Within a photodiode's simulation (drift-diffusion, with HSE06's gap and carriers and r2SCAN's spectrum), Tl₂CeCu₂S₄ (space group C2/m, No. 12) (wavelength: 850, thickness: 1500, diameter: 30, bias: 3, gap: HSE06, bands: hse06) is found to have a QE (λ = 850 nm) of 0.00 % and a η × f_3dB of 0.00 GHz.

Within a photodiode's simulation (drift-diffusion, with HSE06's gap and carriers and r2SCAN+rVV10's spectrum), antifluorite dipotassium telluride (wavelength: 850, thickness: 1500, diameter: 20, bias: 2, gap: HSE06, bands: hse06) is found to have a QE (λ = 850 nm) of 0.00 % and a η × f_3dB of 0.00 GHz.